Calculated properties

At the PET-OMat-S (machine-learned potential) level, Co3PdGe4 (space group Pm) shows a lowest optical-branch frequency at the BZ center (negative for an imaginary mode) of 96.87 cm-1.